Simulation summary

Compound  Symmetry  Case  Theory  Lowest optical phonon at the zone centre (negative if imaginary) [cm⁻¹]
TiAu6Pb  C2/m  -  PET-OMAD-S (machine-learned potential)  46.19
Ag3Sb2  Ibam  -  MACE-MPA-0 (machine-learned potential)  24.58
MgAu4P2  P42/mnm  -  MACE-MPA-0 (machine-learned potential)  -34.28
copper molybdate (CuMoO4)  C2/c  -  PET-OMat-S (machine-learned potential)  116.0
SrMgAg2In2  P-3m1  -  HSE12s  46.62
Ag3VSSe3  R3m  -  HSE12s  33.26
CsICl6  R-3  -  PET-MAD-S 1.6 (machine-learned potential)  38.21
C22H14N2  P21/c  at 1.5 gigapascals  r2SCAN+D3(BJ)  48.25
La6Sb3PSe2  C2/m  -  PBEsol  51.35
ordered W0.5Mo0.5Pt  Cmmm  -  BEEF-vdW  43.55
ScSbLa2O6  R3  -  MACE-MPA-0 (machine-learned potential)  55.29
Ti4C2PSe  P-6m2  -  PBEsol  151.5